gas-phase reaction BPh3 → BPh2 + Ph | a collision-limit estimate on CCSD(T)//PBE0-D3(BJ) (remark: not checked against measurements) | log10 of an upper bound on the high-pressure rate constant in s⁻¹ (200 °C): -32.9 | log10 of an upper bound on the high-pressure rate constant in s⁻¹ (300 °C): -23.4 | log10 of an upper bound on the high-pressure rate constant in s⁻¹ (400 °C): -16.8
gas-phase reaction HfCl3(StBu) → HfCl3 + StBu | a collision-limit estimate on ωB97M-V//PBE0-D3(BJ) (remark: not checked against measurements) | log10 of an upper bound on the high-pressure rate constant in s⁻¹ (200 °C): -22.4 | log10 of an upper bound on the high-pressure rate constant in s⁻¹ (300 °C): -15.1 | log10 of an upper bound on the high-pressure rate constant in s⁻¹ (400 °C): -10.0
gas-phase reaction NbCl5(thf) → NbCl5 + THF, thf: tetrahydrofuran | a collision-limit estimate on PBE0-D3(BJ) (remark: not checked against measurements) | log10 of an upper bound on the high-pressure rate constant in s⁻¹ (200 °C): 9.3 | log10 of an upper bound on the high-pressure rate constant in s⁻¹ (300 °C): 10.9 | log10 of an upper bound on the high-pressure rate constant in s⁻¹ (400 °C): 12.0
gas-phase reaction TaCl3(OiPr)2 → TaCl2(OiPr)2 + Cl | a collision-limit estimate on PBE0-D3(BJ) (remark: not checked against measurements) | log10 of an upper bound on the high-pressure rate constant in s⁻¹ (200 °C): -27.1 | log10 of an upper bound on the high-pressure rate constant in s⁻¹ (300 °C): -19.3 | log10 of an upper bound on the high-pressure rate constant in s⁻¹ (400 °C): -13.8
the gas-phase reaction LaCl2(NCO) → LaCl2 + NCO | a collision-limit estimate on CCSD(T)//PBE0-D3(BJ) (remark: not checked against measurements) | log10 of an upper bound on the high-pressure rate constant in s⁻¹ (200 °C): -38.1 | log10 of an upper bound on the high-pressure rate constant in s⁻¹ (300 °C): -28.3 | log10 of an upper bound on the high-pressure rate constant in s⁻¹ (400 °C): -21.4
gas-phase reaction SnCl3(OSiH3) → SnCl3 + OSiH3 | a collision-limit estimate on ωB97M(2)//PBE0-D3(BJ) (remark: not checked against measurements) | log10 of an upper bound on the high-pressure rate constant in s⁻¹ (200 °C): -23.8 | log10 of an upper bound on the high-pressure rate constant in s⁻¹ (300 °C): -16.4 | log10 of an upper bound on the high-pressure rate constant in s⁻¹ (400 °C): -11.2
gas-phase reaction AlMe2Cl(PMe3) → AlMe2Cl + PMe3 | a collision-limit estimate on r2SCAN-D4//PBE0-D3(BJ) (remark: not checked against measurements) | log10 of an upper bound on the high-pressure rate constant in s⁻¹ (200 °C): 6.2 | log10 of an upper bound on the high-pressure rate constant in s⁻¹ (300 °C): 8.3 | log10 of an upper bound on the high-pressure rate constant in s⁻¹ (400 °C): 9.8
gas-phase reaction GaBr3(AsH3) → GaBr3 + AsH3 | a collision-limit estimate on CCSD(T)//PBE0-D3(BJ) (remark: not checked against measurements) | log10 of an upper bound on the high-pressure rate constant in s⁻¹ (200 °C): 12.0 | log10 of an upper bound on the high-pressure rate constant in s⁻¹ (300 °C): 12.9
gas-phase reaction TeCl(NEt2) → TeCl + NEt2 | a collision-limit estimate on r2SCAN-D4//PBE0-D3(BJ) (remark: not checked against measurements; spin-orbit coupling is treated only roughly) | log10 of an upper bound on the high-pressure rate constant in s⁻¹ (200 °C): -0.6 | log10 of an upper bound on the high-pressure rate constant in s⁻¹ (300 °C): 2.7 | log10 of an upper bound on the high-pressure rate constant in s⁻¹ (400 °C): 5.0
gas-phase reaction ScCl3(OH2) → ScCl3 + H2O | a collision-limit estimate on r2SCAN-D4//PBE0-D3(BJ) (remark: not checked against measurements) | log10 of an upper bound on the high-pressure rate constant in s⁻¹ (200 °C): 3.1 | log10 of an upper bound on the high-pressure rate constant in s⁻¹ (300 °C): 5.4 | log10 of an upper bound on the high-pressure rate constant in s⁻¹ (400 °C): 7.0
gas-phase reaction Sc(nPr)Cl2 → ScCl2 + nPr | a collision-limit estimate on ωB97M-V//PBE0-D3(BJ) (remark: not checked against measurements) | log10 of an upper bound on the high-pressure rate constant in s⁻¹ (200 °C): -11.2 | log10 of an upper bound on the high-pressure rate constant in s⁻¹ (300 °C): -5.8 | log10 of an upper bound on the high-pressure rate constant in s⁻¹ (400 °C): -2.0
gas-phase reaction ZnMe(iBu) → ZnMe + iBu | a collision-limit estimate on ωB97M(2)//PBE0-D3(BJ) (remark: not checked against measurements) | log10 of an upper bound on the high-pressure rate constant in s⁻¹ (200 °C): -14.3 | log10 of an upper bound on the high-pressure rate constant in s⁻¹ (300 °C): -8.5 | log10 of an upper bound on the high-pressure rate constant in s⁻¹ (400 °C): -4.4
gas-phase reaction Co(CO)2(NO)(SMe2) → Co(CO)(NO)(SMe2) + CO | a collision-limit estimate on PBE0-D3(BJ) (remark: not checked against measurements; the functionals disagree widely) | log10 of an upper bound on the high-pressure rate constant in s⁻¹ (200 °C): 3.5 | log10 of an upper bound on the high-pressure rate constant in s⁻¹ (300 °C): 6.1 | log10 of an upper bound on the high-pressure rate constant in s⁻¹ (400 °C): 7.8
gas-phase reaction ZrCp2I2 → ZrCp2I + I | a collision-limit estimate on r2SCAN-D4//PBE0-D3(BJ) (remark: not checked against measurements) | log10 of an upper bound on the high-pressure rate constant in s⁻¹ (200 °C): -13.6 | log10 of an upper bound on the high-pressure rate constant in s⁻¹ (300 °C): -8.2 | log10 of an upper bound on the high-pressure rate constant in s⁻¹ (400 °C): -4.5
the gas-phase reaction NHBr2 → NBr2 + H | a collision-limit estimate on CCSD(T)//PBE0-D3(BJ) (remark: not checked against measurements) | log10 of an upper bound on the high-pressure rate constant in s⁻¹ (200 °C): -21.8 | log10 of an upper bound on the high-pressure rate constant in s⁻¹ (300 °C): -15.1 | log10 of an upper bound on the high-pressure rate constant in s⁻¹ (400 °C): -10.4
gas-phase reaction Ir(thd)(chd) → Ir(chd) + thd, chd: 1,3-cyclohexadiene, thd: 2,2,6,6-tetramethyl-3,5-heptanedionato | a collision-limit estimate on ωB97M(2)//PBE0-D3(BJ) (remark: not checked against measurements) | log10 of an upper bound on the high-pressure rate constant in s⁻¹ (200 °C): -36.3 | log10 of an upper bound on the high-pressure rate constant in s⁻¹ (300 °C): -26.0 | log10 of an upper bound on the high-pressure rate constant in s⁻¹ (400 °C): -18.8